{"formula": "coincidence interface of Ir(111) with O-terminated α-quartz SiO2(0001)", "case": "13:4 coincidence cell, rotation angle 13.9°, SiO2 strained by -0.4% and -0.4%", "xc": "r2SCAN", "remark": "not checked against measurements; an idealized interface; the partner has distorted; the bare oxygen-rich face may have a lower form", "work of separation for cleavage within the Ir, with its interfacial layer left attached [J m⁻²]": 5.17}
{"formula": "the coincidence interface of Ir(111) with N-terminated wurtzite AlN(000-1)", "case": "matched at 4:3 surface cells, rotated by 30°, AlN strained by 1% and 1%", "xc": "PBEsol", "remark": "not checked against measurements; an idealized interface; its electronic or magnetic state is unsure", "work of separation for cleavage within the Ir, with its interfacial layer left attached [J m⁻²]": 5.41}